DFT results

| compound | case | theory | remark | quadrupole coupling constant C_Q(²⁷Al) [MHz] | quadrupolar asymmetry parameter η_Q | atomic spin population (Voronoi partitioning) [electrons] | l = 0 projected spin population in the atom's PAW sphere [electrons] | net p-electron spin within the atom's projector augmented-wave sphere [electrons] | d-orbital spin population in the atom's PAW sphere [electrons] |
|---|---|---|---|---|---|---|---|---|---|
| θ-alumina | complex of silicon on the aluminum site and silicon on the aluminum site (Si(Al)–Si(Al)), charge +1, spin 1/2, on the Al site with 4 O at a mean 1.77 Å and the Al site with 4 O at a mean 1.77 Å, about Cs symmetry, nucleus: Al with 6 O at 1.86 to 2.00 Å, 3.31 Å from the atom with the most spin | HSE06 | this charge is never the stable one | 3.54 | 0.23 | 0.019 | 0.008 | 0.009 | 0.003 |
| wurtzite aluminum nitride | complex of beryllium on the aluminum site and a vacant nitrogen site (Be(Al)–Vac(N)), charge +1, spin 1/2, about Cs symmetry, nucleus: Al with 3 N at 1.84 to 1.85 Å, with the most spin, mean of 2 alike | HSE06 | - | 21.5 | 0.12 | 0.245 | 0.011 | 0.036 | 0.008 |